Calculated properties

Q: What does PBEsol give for Li₂CuPS₄ (space group Pc, no. 7) (remark: doubtful)?
A: The mean electron effective mass is 1.25 electron masses.

Task: estimate the PBEsol result for Pb3ZnS4 (space group Pmm2) (remark: doubtful: the gap is so narrow that the bands may be inverted).
Answer: mean electron effective mass 0.17 electron masses

Q: What does WC give for alpha-cristobalite silicon dioxide (space group P4₁2₁2, no. 92)?
A: The mean electron effective mass is 0.54 electron masses.
Experimentally, SiO2 (amorphous) has an electron mass of 0.5 m_e (film, tunnelling effective mass, thermally grown thin oxide, Fowler-Nordheim tunnelling).

Task: estimate the PBEsol result for lithium tantalum ruthenium silicide (LiTaRuSi) (space group F-43m, no. 216).
Answer: mean electron effective mass 0.34 electron masses

Task: estimate the PBEsol result for aluminium phosphide (space group F-43m, no. 216) (on the lattice of AlAs).
Answer: mean electron effective mass 0.34 electron masses

Q: What does r²SCAN+rVV10 give for Hf₂Sn₃S₄Se₆ (space group P3m1, no. 156)?
A: The mean electron effective mass is 0.51 electron masses.

Q: What does HSE06 give for Ge2Pb3ZnO6 (space group P4mm)?
A: The mean electron effective mass is 0.46 electron masses.

Q: What does HSE06 give for monoclinic tungstic oxide (space group P2₁/c, no. 14) (remark: doubtful: the result may have an error that comes from the set-up or the analysis)?
A: The mean electron effective mass is 0.42 electron masses.
When it is measured, the electron mass is 0.9 m_e (298 K, approximate value).

Q: What does HSE06 give for sodium gold gallium fluoride (Na₂AuGaF₆) (space group C2/m, no. 12) (-1% biaxial strain in the (100) plane)?
A: The mean electron effective mass is 0.80 electron masses.

Task: estimate the r²SCAN+D3(BJ) result for BiZnPTe (space group R-3m, no. 166) (remark: doubtful).
Answer: mean electron effective mass 0.25 electron masses

Q: What does PBEsol give for indium gallium magnesium oxide (InGaMgO₄) (space group R3m, no. 160) (-0.8% biaxial strain in the (0001) plane)?
A: The mean electron effective mass is 0.25 electron masses.

Task: estimate the r²SCAN+rVV10 result for HfSn2S5Se (space group Cm).
Answer: mean electron effective mass 0.90 electron masses

Task: estimate the HSE06 result for ilmenite-type LiNbO3 (space group R-3) (+1.5% uniaxial strain along [1-100]) (remark: doubtful).
Answer: mean electron effective mass 2.18 electron masses

Q: What does r2SCAN give for Au₄Sc₄TeSe₇ (space group Pm, no. 6)?
A: The mean electron effective mass is 0.80 electron masses.

Task: estimate the rVV10 result for C₈H₈I₄ (space group P2₁/c, no. 14) (+1% uniaxial strain along [010]).
Answer: mean electron effective mass 1.82 electron masses

Q: What does AM05 give for nickel copper manganese oxide (NiCu₂Mn₂O₆) (space group R3, no. 146)?
A: The mean electron effective mass is 1.43 electron masses.